Simulation summary

Task: estimate the r2SCAN+U result for YAl7Cr8Sb8O48 (space group Cmm2).
Answer: bulk modulus K 228 GPa

Task: estimate the r²SCAN result for Zr36TiAl17C18 (zirconium titanium aluminum carbide) (space group No. 187).
Answer: highest magnetic moment on any atom 1.29 Bohr magnetons, saturation magnetisation μ_0M_s 0.02 T, magnitude of the spin polarization at the Fermi level 1 % and FM stabilisation energy against the most favourable competing order 17 meV per magnetic atom

Task: estimate the HSE06 with spin-orbit coupling result for KBiTe2 (potassium bismuth telluride) (space group No. 227).
Answer: difference between the direct and fundamental band gaps (HSE06+SOC) 0.20 eV and HSE06 band gap reduction due to spin-orbit coupling 0.88 eV

Q: What does r²SCAN give for a (2-1-12) slab of U4Zr5C9 (uranium zirconium carbide) (space group No. 162)?
A: The electron work function is 3.04 eV.